First-principles data

formula; symmetry; theory; volume [Å³/atom]
Ag2Se3Si; P21/c; r2SCAN; 24.4